First-principles data

Within HSE06, Ga2Sb (P6_3/mmc) (+1.2% uniaxial strain parallel to [0001]) is found to have a density of states N(E) averaged over approximately EF ± 0.2 eV of 0.304 states/eV per atom and a longitudinal stress in uniaxial tension (+) or compression (−) of 1.289 GPa.

Mg4PdSn (I422) was studied in r2SCAN, where its density of states N(E) averaged over approximately EF ± 0.2 eV equals 0.407 states/eV per atom.

Nb6Cu3Ag (Amm2) (-2.25% (010) biaxial strain, out-of-plane dimension fixed) was studied in PBEsol, where its density of states N(E) averaged over approximately EF ± 0.2 eV equals 0.582 states/eV per atom and its mean in-plane stress (negative in compression) equals -10.30 GPa.

Within PBEsol, Ni2CuIn (P4/mmm) is found to have a density of states N(E) averaged over approximately EF ± 0.2 eV of 0.353 states/eV per atom, an avg. Fermi velocity vF of 4.413 10⁵ m/s, a Voigt–Reuss–Hill shear modulus of 70.92 GPa, a Hill Young's modulus EH of 186.0 GPa, a c11 of 230.8 GPa and a c12 of 120.3 GPa.